First-principles data

At the PBEsol level, Hf4NiGe4 [C2/m] shows a volume of 16.8 Å3/atom.

According to HSE06, Rh substituting for Ga (6-fold site) in β-Ga2O3 [C2/m] (1 in 12) has a theoretical widest band gap in the vicinity of the Fermi level of 3.173 eV and a theoretical energy gap between occupied and unoccupied states of 3.173 eV. As measured, undoped Ga2O3 (C2/m) has a band gap of 4.9 eV (direct).

According to HSEsol, the (010) surface of CsRbTlSb [Imm2] (9.3 Å film) has an ionization potential (IP) of 2.28 eV.

According to r²SCAN+rVV10, strontium manganese silicide (SrMnSi) [P4/nmm] has a volume of 24.3 Å3/atom.

According to r2SCAN, Mo substituting for Hf in HfTiAg2 [P4mm] (1 in 8) has a cell length a of 3.339 Å, a c lattice constant of 6.431 Å, a doped-site bond distance d_avg, averaged over the 14 nearest neighbours of 3.046 Å and a ΔV/V (per-atom volumes) of -0.973 %.

At the rev-vdW-DF2 level, ReSeTe [P-1] shows a CBM effective mass of 1.67 m_0.

According to SevenNet-0 (machine-learned potential), a lithium-on-zinc substitution (Li(Zn)) (next to 4 Se) in HgZnSeTe [P-4m2] (1 of 8 replaced) has a substitutional energy of -0.71 eV.

At the HSE06 level, the (010) surface plane of MgSbSe2I [C2/m] (thickness t = 6.1 Å) shows an E_vac − E_CBM of 4.41 eV.

According to HSE06, a neutral missing iodine atom (v(I)) (4-fold site) in barium bismuth iodide (Ba4BiI5) [Immm] (30-atom cell, chemical potentials of the pure elements) (remark: doubtful: it includes the strain energy of another functional's geometry) has a formation energy E_f of 3.76 eV.

At the vdW-DF2 level, NbPdSi [Pnma] shows a N(E) within ~0.4 eV of E_F of 0.570 states/eV per atom.

According to LDA, GaAl6P3As4 [P-1] has a N(E) within ~0.4 eV of E_F of 0.375 states/eV per atom.

According to r2SCAN, indium vanadium oxide (In3VO4) [Imm2] has a theoretical electronic band gap of 1.22 eV.

According to PBEsol+SOC, Ba2UMnS5O [I4mm] has a largest atomic spin magnetic moment of 3.913 Bohr magnetons and a largest absolute orbital contribution to an atom's magnetic moment of 0.631 Bohr magnetons.

At the r2SCAN level, strontium bismuth vanadium oxide (SrBiVO5) [P-1] shows a hole conductivity effective mass (directional harmonic mean) of 2.163 m_0.

At the PET-OMat-S (machine-learned potential) level, a neutral silver-on-chromium antisite defect (Ag(Cr)) in intermetallic CrAg7 [Fm-3m] (32-atom cell, Cr-rich growth conditions) shows a formation energy E_f of -1.24 eV.

According to r2SCAN, a neutral Ir vacancy in Ir2HgO6 [P-31m] (27-atom cell) has a N(E) within ~0.4 eV of E_F of 0.598 states/eV per atom, a spin polarisation near the Fermi level of -6.06 % and a largest atomic spin magnetic moment of 0.307 Bohr magnetons.